{"formula": "LiCa₂Mg", "sg": "Fm-3m", "case": "-1.5% biaxial strain in the (001) plane", "xc": "PBEsol", "density of states N(E) averaged over approximately EF ± 0.2 eV [states/eV per atom]": 1.081, "mean carrier speed at the Fermi energy [10⁵ m/s]": 4.277}
{"formula": "WMoP₂I₂", "sg": "P-6m2", "case": "at 8 GPa", "xc": "PBE+D3(BJ)", "volume change [%]": -7.584}
{"formula": "rutile SnO₂", "xc": "r2SCAN", "ΔE relative to C2221 [meV per atom]": -484.5}
{"formula": "GeSiBi₂Cl₂", "sg": "Pmm2", "xc": "PBE+D3(BJ)", "remark": "doubtful", "density of states N(E) averaged over approximately EF ± 0.2 eV [states/eV per atom]": 0.349}
{"formula": "NaAlHf₂O₆", "sg": "P4/mmm", "xc": "r2SCAN", "mass per unit volume [g cm⁻³]": 6.489, "average nearest-neighbor distance [Å]": 2.144, "lattice parameter a [Å]": 4.001, "lattice constant c [Å]": 8.038, "⟨dNN⟩ (Na site, 20-fold coordination) [Å]": 3.224}
{"formula": "RhCoAl₂", "sg": "C2/m", "xc": "r2SCAN", "remark": "not the ground state", "calculated band gap [eV]": 0.00}
{"formula": "Sc3AlN4", "sg": "Pm", "case": "-1% biaxial strain in the (010) plane", "xc": "SevenNet-l3i5 (machine-learned potential)", "average volume per atom [Å³/atom]": 12.7}
{"formula": "MoReS₄", "case": "2D sheet, -0.8% biaxial strain in its plane", "xc": "CHGNet 0.3.0 (machine-learned potential)", "lowest Γ-point phonon frequency excluding acoustic modes (imaginary reported as negative) [cm⁻¹]": 112.3}
{"formula": "HfZr₂NbN₄", "sg": "R3m", "case": "-1.5% uniaxial strain along [0001]", "xc": "PBEsol", "lattice parameter a [Å]": 3.195, "lattice constant c [Å]": 30.62, "mass per unit volume [g cm⁻³]": 9.380, "average nearest-neighbor distance [Å]": 2.230, "min. Nb–1NN distance [Å]": 2.210, "maximum first-shell bond length around niobium [Å]": 2.238}
{"formula": "CdHgSe₂", "sg": "P-4m2", "xc": "r2SCAN", "heat of formation [eV atom⁻¹]": -0.49}
{"formula": "HfPtS₂Se₂", "sg": "Pm", "case": "+1.5% shear strain between [010] and [100]", "xc": "r2SCAN+rVV10", "energy relative to the unstrained structure [meV per atom]": 0.163, "shearing stress [GPa]": 0.157}
{"formula": "zinc-blende MgTe", "case": "at 3 GPa", "xc": "GW (G0W0 from PBE)", "calculated band gap [eV]": 3.93, "experimental value": "MgTe (zincblende, F-43m) at ambient pressure: band gap = 3.4 eV (direct, low temperature)"}
{"formula": "HfSi₂N₄", "sg": "Pm", "case": "-3% uniaxial strain along [010]", "xc": "HSE06@PBE", "calculated Eg^dir [eV]": 3.683}
{"formula": "HfGeO₄", "sg": "P-4m2", "xc": "PBE+U", "calculated band gap [eV]": 1.00}
{"formula": "Cd₃SeTe₂", "sg": "Imm2", "case": "+3.6% shear strain between [010] and [100]", "xc": "LDA", "mh* (harmonic average over directions) [m₀]": 0.127, "energy relative to the unstrained structure [meV per atom]": 1.063, "shearing stress [GPa]": 0.304}
{"formula": "GeSi7", "sg": "Amm2", "case": "-0.5% biaxial strain in the (100) plane", "xc": "optB86b-vdW", "remark": "doubtful", "average electron effective mass [m₀]": 0.32}